Calculated properties

crystal	system	method	remark	nearest-neighbour Co_ads–Si_surf distance [Å]	shortest Co(adsorbate)–Co(surface) bond length [Å]	nearest-neighbour C_ads–Co_surf distance [Å]	nearest-neighbour N_ads–Si_surf distance [Å]	nearest-neighbour N_ads–Co_surf distance [Å]	nearest-neighbour O_ads–Si_surf distance [Å]
Co(CO)3(NO) adsorbed on Co/Si-terminated CoSi(100) precovered with 12.8 H per nm²	1.17 nm² cell	rev-vdW-DF2	the layer rearranges into a higher form than its reference, and a lower one may exist; an adsorbed state may be short-lived; it may split as it lands	2.34	2.60	1.83	1.85	1.93	1.83